First-principles data

* Ti3Zn2Ga (P4/mmm): r2SCAN+rVV10 (remark: the crystal is unstable) energy liberated on incorporation of F2 10.87 eV per molecule